Simulation summary

At the HSE06 ΔSCF on r2SCAN geometries level, a Ga atom (with a share of the trapped electrons; neighbours O at 1.84, 1.92 and 1.92 Å; nearest metal Zn at 2.51 Å; 1.67 Å from the defect) at an O vacancy (charge 0; the missing O was bonded to 1 In, 2 Ga and 1 Zn; nearest metals Ga at 1.7 Å, Zn at 1.8 Å, In at 2.4 Å, Ga at 2.5 Å and Ga at 3.4 Å) in low-density amorphous InGaZnO₄ (5.53 g/cm³) (remark: not checked against measurements; a learned potential made the glass) shows an E_B(Ga 2p) − ⟨E_B(Ga 2p, defect-free film)⟩ of -0.77 eV.